compound & system & theory & remark & work function with the adsorbate [eV] \\
\hline
clean Rh(111) & intact adsorbed WCl6, coverage 1.01 per nm² & r2SCAN on r2SCAN+rVV10 geometries & at best metastable, as a reacted form is lower & 5.78 \\
clean Al(111) & adsorbed product of the step WCl5 → WCl4* + Cl*, coverage 0.91 per nm² & r2SCAN on r2SCAN+rVV10 geometries & the product may have lower forms & 5.07 \\
clean (110)-oriented NiAl surface & intact adsorbed Pt(MeCp)Me3, coverage 1.08 per nm² & r2SCAN on r2SCAN+rVV10 geometries & - & 4.52 \\
clean Cu(111) & intact adsorbed 3-hexyne, coverage 0.67 per nm² & r2SCAN on r2SCAN+rVV10 geometries & - & 4.27 \\
bare cubic TaN(100), distorted & intact adsorbed Si2H6, coverage 0.65 per nm² & r2SCAN on r2SCAN+rVV10 geometries & the thin slab distorts; the surface is metastable, as it has a lower form; at best metastable, as a reacted form is lower & 3.41 \\
bare Ti(0001) & reacted HfCl4 (split into Cl2Hf (on Ti) and 2 × Cl (on Ti)), coverage 0.84 per nm² & r2SCAN on r2SCAN+rVV10 geometries & other products may be lower & 3.87 \\
clean Mo(110) & adsorbed atomic S, coverage 0.89 per nm² & r2SCAN on r2SCAN+rVV10 geometries & - & 4.68 \\